Formula & Symmetry & Case & Method & Remark & Net magnetic moment [μB/atom] \\
\hline
monoclinic NiWO4 & - & - & PBEsol+U & not the ground state & 0.3 \\
CoMn2Ni & No. 123 & lattice fixed to that of CoPt2Ni & r2SCAN+SOC & - & 2.6 \\
NiSiO3 & No. 161 & - & LDA & - & 0.4 \\
Fe2Pd3Ag & P4/mmm & - & HSEsol & - & 1.3 \\
CrMn2Ni & Fm-3m & - & PBEsol+SOC & doubtful & 1.0 \\
Cr2Se3 & No. 167 & - & r2SCAN+SOC & - & 1.2 \\
monoclinic MnV2O6 & - & - & r2SCAN50 & - & 0.6 \\
Sc2CrAuC & No. 123 & pressure: 4 GPa & r2SCAN & - & 0.5 \\